AlN, Ca_Al–Mg_Al center, charge 0, spin 1, about Cs symmetry, nucleus: N with 2 Al at 1.87 Å, 1 Mg at 2.06 Å and 1 Ca at 2.25 Å, 3.77 Å from the atom with the most spin / HSE06 (remark: the ground state is unsure) / isotropic ¹⁴N hyperfine coupling a: 9.93 MHz / axial ¹⁴N hyperfine coupling b (A∥ = a + 2b): 17.4 MHz / quadrupole coupling eQVzz/h of ¹⁴N: 5.63 MHz / field-gradient asymmetry η: 0.19 / net spin on the atom (in its Voronoi cell): 0.747 electrons / net s spin on the atom (in its PAW sphere): 0.017 electrons
GaN, Auᵢ, charge 0, spin 1/2, about C1 symmetry, nucleus: N with 4 Ga at 1.91 to 1.97 Å, 1.91 Å from the atom with the most spin / PBEsol on HSE06 geometries / isotropic ¹⁴N hyperfine coupling a: 31.0 MHz / axial ¹⁴N hyperfine coupling b (A∥ = a + 2b): 3.99 MHz / quadrupole coupling eQVzz/h of ¹⁴N: -1.12 MHz / net spin on the atom (in its Voronoi cell): 0.084 electrons